Simulation summary

Ca2YAu2AgIn3 [Cm], hafnium replacing calcium, 1 in 6 | PET-OMat-S (machine-learned potential) | substitution energy E_sub 1.0 eV